BAl3P3As (Pm)
functional: LDA
remark: doubtful
CBM effective mass: 0.32 m₀

KBa₂SbO (P4/mmm, tetragonal)
functional: MS1
CBM effective mass: 0.18 m₀

Ba₂Ca₂As₂O (I4/mmm, tetragonal)
functional: r2SCAN
CBM effective mass: 0.24 m₀

Zn₃Te₂O (Cmc2₁, orthorhombic)
functional: PBEsol
CBM effective mass: 0.10 m₀

ordered Sn₀.₂₅Ge₀.₇₅S₂ (C2/m, monoclinic)
functional: r2SCAN+D3(BJ)-ATM+SOC
remark: doubtful
CBM effective mass: 0.43 m₀

B₆PAs₃Sb₂ (P3m1, trigonal)
functional: GAM
CBM effective mass: 0.40 m₀

LaY₃Se₈ (Cm, monoclinic)
functional: WC
CBM effective mass: 0.95 m₀

ZnCN₂ (zinc carbodiimide) (R-3m, rhombohedral)
functional: PBEsol
CBM effective mass: 0.69 m₀

ordered Cd₀.₄Mg₀.₆S₀.₆Se₀.₄ (R3m, rhombohedral)
functional: r2SCAN
CBM effective mass: 0.20 m₀

K₂PdH₆ (Fm-3m, cubic)
functional: M11-L
CBM effective mass: 0.59 m₀

Ca₂SrCl₆ (P-62m, hexagonal)
functional: vdW-DF2
CBM effective mass: 0.70 m₀

CuCNTe (R3m, rhombohedral)
functional: PBEsol
CBM effective mass: 0.67 m₀

LiScSSe (P3m1)
functional: r2SCAN
CBM effective mass: 1.11 m₀

ZrRuTe (F-43m, cubic)
functional: WC
CBM effective mass: 0.37 m₀

ordered Ba₀.₅Sr₀.₅AgTeF (P4mm, tetragonal)
functional: AM05
CBM effective mass: 0.22 m₀

LiIn2SbTe2 (I-4m2)
functional: LAK
CBM effective mass: 0.10 m₀

GaPO2S2 (P1)
functional: r2SCAN
CBM effective mass: 0.90 m₀

RbKNa2SeS (Imm2)
functional: optB88-vdW
CBM effective mass: 0.26 m₀

Pb₃ZnSeTe₃ (Pm, monoclinic)
functional: HSE06
CBM effective mass: 0.28 m₀

ordered K₁.₅Na₀.₅Te (P-4m2, tetragonal)
functional: optB88-vdW
CBM effective mass: 0.26 m₀

Li₅Cl₄F (R-3m, rhombohedral)
functional: r2SCAN
CBM effective mass: 0.89 m₀

Al₆As₅Sb (P-4m2, tetragonal)
functional: LDA
remark: doubtful
CBM effective mass: 0.28 m₀

LaScInN3 (Imm2)
functional: r2SCAN
CBM effective mass: 0.25 m₀

Ca2HfZrO6 (C2/m)
functional: optB88-vdW
CBM effective mass: 0.77 m₀

MgCN₂ (magnesium carbodiimide) (R-3m, rhombohedral), at a pressure of 8 GPa
functional: GLLB-SC
remark: doubtful: the differences between the cells may be largely numerical noise or rounding
CBM effective mass: 1.07 m₀

NaC₂Se₂ (C2/m, monoclinic)
functional: AM05
remark: doubtful
CBM effective mass: 1.56 m₀

Lu₂S₂Se (Immm, orthorhombic)
functional: PBEsol
CBM effective mass: 0.35 m₀

ordered Cd₀.₆Mg₀.₄S₀.₆Se₀.₄ (R3m, rhombohedral)
functional: PBEsol
CBM effective mass: 0.15 m₀

CsCaCO₃F (P-6m2, hexagonal)
functional: PBEsol
CBM effective mass: 0.51 m₀

CaP2N4 (Cc)
functional: r2SCAN
CBM effective mass: 0.92 m₀

ordered LiBa₀.₅Sr₀.₅As (P-3m1, trigonal)
functional: N12
CBM effective mass: 0.38 m₀

Cd4ZnSe2Te3 (R3m)
functional: r2SCAN
CBM effective mass: 0.10 m₀